1. Cl6 Na1 Rb1 Te1 (space group #149): r2SCAN+rVV10 magnetization M 0.00 μB/atom
2. Ru1 Si2 (space group #64): r2SCAN, of the electrons alone, at long wavelengths refractive index 4.231, optical anisotropy Δn 0.131
3. Ba1 I2 (space group #31): DD-RSH-CAM with spin-orbit coupling offset of the lowest direct gap above the band gap calculated with DD-RSH-CAM 0.00 eV
4. LiYF4 (space group I41/a): r2SCAN+rVV10 frequency of the softest optical mode at the Brillouin-zone center 139 1/cm, highest Γ-point phonon frequency including LO–TO splitting 599 1/cm